Computed values

We ran r²SCAN molecular dynamics on a primary Si recoil in cubic elemental silicon (Si) [Fd-3m, No. 227] (primary knock-on atom with 4 bonds to Si, directed along [-0.49 -1 -0.87], 56° from head-on with a bonded neighbor, aimed 1.4 Å wide of the Si atom 3.6 Å ahead, 144-atom system at 0 K) (remark: not checked against measurements; may be too low, as the damage wasn't relaxed; from the kinematics of one head-on collision with a free atom) and found that its minimum H ion energy to give the threshold recoil (for any lasting damage) is 135 eV, its minimum He ion energy to give the threshold recoil (for any lasting damage) is 41.2 eV, its minimum B ion energy to give the threshold recoil (for any lasting damage) is 22.4 eV, its minimum F ion energy to give the threshold recoil (for any lasting damage) is 18.7 eV, its minimum Ar ion energy to give the threshold recoil (for any lasting damage) is 18.6 eV and its minimum As ion energy to give the threshold recoil (for any lasting damage) is 22.7 eV.
We ran r²SCAN molecular dynamics on a primary Hf recoil in hafnium(IV) oxide (HfO2) (monoclinic baddeleyite structure, axes a < b < c, β = 99°, bonded to 7 O, 192-atom cell at 0 K, kicked along [1 0.27 -0.19], 39° from pointing at a bonded neighbour, on a line that passes 0.9 Å from the O atom 4.3 Å ahead) (remark: this method missed its lab check in oxides; may be off, as a trajectory didn't conserve energy well; the damage lies in a narrow window, as a stronger kick left none; from the kinematics of one head-on collision with a free atom) and found that its minimum H ion energy to give the threshold recoil (for any lasting damage) is 510 eV, its minimum He ion energy to give the threshold recoil (for any lasting damage) is 133 eV, its minimum B ion energy to give the threshold recoil (for any lasting damage) is 52.9 eV, its minimum F ion energy to give the threshold recoil (for any lasting damage) is 32.8 eV, its minimum Ar ion energy to give the threshold recoil (for any lasting damage) is 19.1 eV and its minimum As ion energy to give the threshold recoil (for any lasting damage) is 13.7 eV.